Computed values

[PBEsol] AgAl3Sb2Te2 (P-4m2): θ_D from elastic constants = 227.6 K